First-principles data

compound; symmetry; system; theory; remark; highest phonon wavenumber at q = 0 (without LO–TO splitting) [cm-1]
LaTi2Ni; #123; -; DFT (PBEsol); without LO-TO splitting; 229
CsAsSTe; #160; -; DFT (PBEsol); without LO-TO splitting; 235
Hf5GaN4; #87; at 6 GPa; DFT (r2SCAN); without LO-TO splitting; 524
MgZnS2; #122; +3% uniaxial deformation along [110], cell otherwise fixed; hybrid DFT (HSE06); without LO-TO splitting; 334